Simulation summary

crystal & space group & system & method & remark & result & experiment \\
\hline
Zr$_3$TaN & Pm$\bar{3}$m & - & HSEsol & - & cell volume per atom 17.6 Å³/atom & - \\
PtAuGa$_2$ & - & (110)-oriented film, ≈9-Å-thick layer with the outermost Ga substituted by Al, indices in the ordered crystal's lattice basis & hybrid DFT (HSE06) & - & electron work function 4.10 eV & - \\
Ba$_4$BiSe$_2$ & I4$_1$/amd & I substituting for Se (I$_{\mathrm{Se}}$), sublattice concentration 1/8 & DFT (PBEsol) & - & density of states within about 0.4 eV of the Fermi energy 0.695 states/eV per atom & - \\
SnSe2 & Fdd2 & - & DFT (r2SCAN) & doubtful: it includes the strain energy of another functional's geometry & formation enthalpy -0.38 eV/atom & SnSe2 (P-3m1): formation enthalpy -124.7 kJ/mol, or -0.4308 eV/atom (298 K) \\
CoPt$_2$Pd(11$\bar{2}$0) surface & R$\bar{3}$m & film thickness 6.8 Å & DFT (r2SCAN) & - & electron work function 4.81 eV & - \\
M'-LuTaO$_4$ & - & Au substituting for Ta (Au$_{\mathrm{Ta}}$), sublattice concentration 1/4 & PET-MAD-S 1.6 (machine-learned potential) & - & substitution energy 12.55 eV & - \\
Rh$_4$Pd & Immm & - & hybrid DFT (HSE06) & doubtful: a missing or small moment may come from starting with too little spin, or none & density of states within about 0.4 eV of the Fermi energy 0.997 states/eV per atom & - \\
Ru3Sn7 & Im-3m & Zn substituting for Sn (7-fold site), 1 in 28 & r2SCAN+D3(BJ)-ATM & - & computed gap between the highest occupied and lowest unoccupied levels 0.000 eV & - \\
Sr2PbO4-type Cd$_2$SnO$_4$(010) surface & - & film thickness 9.9 Å & vdW-DF-cx & - & ionisation energy 5.90 eV & - \\
Y$_8$Pt$_3$PSe$_4$ & R$\bar{3}$m & - & DFT (PBEsol) & - & a-axis length 7.956 Å; unit cell dimension c 20.49 Å & - \\
Ag$_6$Al(001) surface & C2/m & film thickness 18.8 Å & MACE-MPA-0 (machine-learned potential) & - & E$_{surf}$ 0.88 J/m^2 & - \\
W$_3$Ag(010) surface & Immm & film thickness 8.8 Å & DFT (PBEsol) & - & computed band gap 0.00 eV & - \\
ZrV2O7 & Pa-3 & Lu substituting for Zr, 1 in 4 & DFT (PBEsol) & - & net magnetic moment of the simulation cell (spin only) 1 μB; maximum atom-resolved spin moment 0.052 μB & - \\
Ni & Fm-3m & (111) surface, 10.0 Å film & CHGNet 0.3.0 (machine-learned potential) & - & E$_{surf}$ 1.72 J/m^2 & Ni (Fm-3m): mean surface energy 2.28 J/m² (crystal-vapor) \\
LiZrNiIn & F$\bar{4}$3m & neutral Zr vacancy (V$_{\mathrm{Zr}}$), 32 atoms/cell & DFT (r2SCAN) & - & mean outward relaxation of the nearest neighbours around the defect -0.453 Å; maximum change in position of a host atom 0.985 Å & - \\
AlGe$_{27}$C$_4$ & Cm & - & r2SCAN+D3(BJ) & - & density of states within about 0.4 eV of the Fermi energy 0.111 states/eV per atom & - \\
Sn2GeSi5 & Cmm2 & neutral Si-on-Ge antisite, 32-atom cell, from the pure elements & DFT (r2SCAN) & - & formation energy E$_f$ 0.10 eV & - \\
InPS$_2$Se$_2$(100) surface & C2 & film thickness 5.9 Å & hybrid DFT (HSE06) & - & E$_{vac}$ − E$_{CBM}$ 4.29 eV & - \\
Mg3Zn2Sn & P4/mmm & - & PET-MAD-S 1.6 (machine-learned potential) & - & cell volume per atom 19.4 Å³/atom & - \\
YNi$_3$Zn$_2$ & Cmmm & La substituting for Y (La$_{\mathrm{Y}}$), sublattice concentration 1/6 & DFT (r2SCAN) & - & substitution energy 0.37 eV & - \\
Sc$_4$Au$_2$AgGa & R$\bar{3}$m & - & DFT (PBEsol) & - & single-crystal elastic constant C33 180.2 GPa; single-crystal elastic constant C44 32.43 GPa; Voigt-Reuss-Hill Poisson ratio ν$_{VRH}$ 0.339; isotropic aggregate V$_P$ 4.310 km/s; isotropic aggregate V$_S$ 2.129 km/s; θ$_D$ from elastic constants 267.2 K & - \\
La$_4$MnOS$_6$ & P6$_3$mc & neutral S vacancy (V$_{\mathrm{S}}$) (3-fold site), 24 atoms/cell & optPBE-vdW & not the ground state; doubtful: the moment doesn't fit the electron count, so bands are partly filled on this k-mesh & net magnetic moment of the simulation cell (spin only) 9.606 μB; maximum atom-resolved spin moment 4.029 μB & - \\
Zr5Ge3N & P63/mcm & Hf substituting for Zr (8-fold site), 10% Hf & r2SCAN+SOC & - & density of states within about 0.4 eV of the Fermi energy 0.425 states/eV per atom & - \\
Cu3Sn & P63/mmc & Sb substituting for Cu, 1 in 18 & hybrid DFT (HSE06) & - & density of states within about 0.4 eV of the Fermi energy 0.216 states/eV per atom & - \\